DFT results

tantalum(IV) selenide, $\mathrm{V_{Ta}}^{0}$ defect in a sheet, 36-atom cell
functional: DFT (PBEsol)
vacuum work function: 5.49 eV

monoclinic SnGeSTe (space group Cm, No. 8), (0 1 0)-oriented surface, 4.2 Å film
functional: DFT (PBE)
electron affinity: 3.79 eV

orthorhombic AgCu$_{5}$Sn$_{2}$ (space group Pmm2, No. 25), $\mathrm{Cd_{Sn}}$ defect (site 1 of 2), 12.5% Cd
functional: r2SCAN meta-GGA
density of states N(E) averaged over approximately E$_{F}$ ± 0.4 eV: 0.264 states/eV per atom

orthorhombic RuNi$_{3}$ (space group Pmmn, No. 59)
functional: DFT (PBEsol)
density of states N(E) averaged over approximately E$_{F}$ ± 0.2 eV: 1.810 states/eV per atom

orthorhombic Ag$_{3}$Sn (space group Pmmn, No. 59), (1 0 0)-oriented surface, 4.8 Å film
functional: DFT (PBE)
vacuum work function: 4.36 eV

triclinic SrCa$_{3}$Pd$_{4}$In$_{2}$ (space group P1, No. 1)
functional: r2SCAN meta-GGA
density of states N(E) averaged over approximately E$_{F}$ ± 0.4 eV: 0.410 states/eV per atom
energy relative to the composition-weighted average of Sr$_{2}$Pd$_{2}$In and Ca$_{2}$Pd$_{2}$In in their C2/c forms: 6.015 meV/atom

orthorhombic PbHfS$_{3}$ (space group Pnma, No. 62), (0 1 0)-oriented surface, 5.7 Å film
functional: SevenNet-0 (machine-learned potential)
E$_{surf}$: 0.48 J/m2

Hf5ZrN6 (space group P31m), neutral N vacancy, 36-atom cell
functional: DFT (PBE)
density of states N(E) averaged over approximately E$_{F}$ ± 0.4 eV: 0.282 states/eV per atom

trigonal Hf$_{5}$TiN$_{6}$ (space group P$\bar{3}$m1, No. 164)
functional: PET-OMat-S (machine-learned potential)
bulk modulus B$_{0}$: 251 GPa

orthorhombic ordered MoGe$_{0.5}$Si$_{1.5}$ (space group Amm2, No. 38)
functional: DFT (PBEsol)
remark: doubtful
density of states N(E) averaged over approximately E$_{F}$ ± 0.2 eV: 0.098 states/eV per atom

orthorhombic CuAl$_{7}$ (space group Pmmm, No. 47)
functional: PBE+D4
remark: doubtful
density of states N(E) averaged over approximately E$_{F}$ ± 0.4 eV: 0.364 states/eV per atom

trigonal ordered Mg$_{0.5}$Zn$_{0.5}$Se (space group P3m1, No. 156), (11$\bar{2}$0)-oriented surface, 6.1 Å film
functional: DFT (PBEsol)
E$_{surf}$: 0.43 J/m2